DFT results

Within PBEsol, a sheet of WSeTe (+1.5% uniaxial strain along a shortest lattice vector) is found to have a mean distance to the closest neighbouring atom of 2.591 Å, a vertical height h between the lowest and highest atoms of 3.475 Å, a shortest Se–X distance (X in the first shell) of 2.536 Å, a maximum first-shell bond length around selenium of 2.546 Å and an in-plane strain perpendicular to the loading direction of -0.248 %.
YInGa₄Al₂N₈ (No. 6) (ε = +2.4% along [100], all other strain components zero) was studied in PBEsol, where its mean distance to the closest neighbouring atom equals 1.959 Å, its shortest Y–X distance (X in the first shell) equals 2.134 Å and its maximum first-shell bond length around yttrium equals 2.238 Å.